Simulation summary

Ge solute in (001)-oriented Si in contact with H at Δμ = −0.38 eV / r²SCAN / surface energy (E$_{surf}$): 0.711 J/m^2 / chemical potential for surface clearing: -1.06 eV / phase-boundary distance: 0.22 eV
Si in the Ge(001) surface at a strain of −1.5% and As chemical potential Δμ = −0.25 eV / VASP (PBE) / surface energy (E$_{surf}$): 0.523 J/m^2 / phase-boundary distance: 0.30 eV / energy of the segregated relative to the unsegregated state: 0.0358 eV
rhodium telluride Rh$_3$Te$_4$ (space group C2/m) / r2SCAN, for its lowest face / specific surface energy: 0.33 J/m^2 / work function Φ: 4.71 eV
V3GaB5 (space group P-3m1) / r2SCAN, for its lowest face / specific surface energy: 1.26 J/m^2 / work function Φ: 4.21 eV
erbium nickel iodide Er$_2$Ni$_2$I (space group P6$_3$/mmc) / r2SCAN, for its lowest face / specific surface energy: 0.32 J/m^2 / work function Φ: 3.59 eV